DFT results

With SevenNet-l3i5 (machine-learned potential), we obtain for the (010) surface of monoclinic NaOH (P21/m) (5.1 Å film) (remark: doubtful) a surface energy of 0.45 J/m2.
Calculations on ScHfSi (P63/mmc) with PBE (remark: doubtful: it includes the strain energy of another functional's geometry) yield a formation energy of -0.52 eV/atom.
With MACE-MPA-0 (machine-learned potential), we obtain for PdNi4 (R-3m) a lowest optical phonon at the zone centre (negative if imaginary) of 76.36 cm⁻¹.
With PBE, we obtain for the (11-20) HgCdSSe surface (P3m1) (4.2 Å thin film) an ionization potential of 5.65 eV.
Calculations on the (110) cubic tantalum carbide surface (11.0 Å thin film) with r2SCAN+D3(BJ) yield a density of states within about 0.2 eV of the Fermi level of 0.339 states/eV per atom.
With rev-vdW-DF2, we obtain for VFeN₂Cl₂ (P-6m2) a density of states within about 0.4 eV of the Fermi level of 0.435 states/eV per atom, a spin polarisation near the Fermi level of -10.68 % and a largest spin moment on one atom of 3.401 μB.
Calculations on Fe7WNi2 (Amm2) with EAM (force field) (remark: doubtful: it relaxed to a cell whose proportions differ from the given one's by over 8%) yield a bulk modulus of 170 GPa.
With PET-OMat-S (machine-learned potential), we obtain for a neutral Ni vacancy in NiTi (P21/m) (under -1.5% of biaxial strain in the (010) plane, 24-atom cell, Ti-rich) a formation energy of 1.09 eV.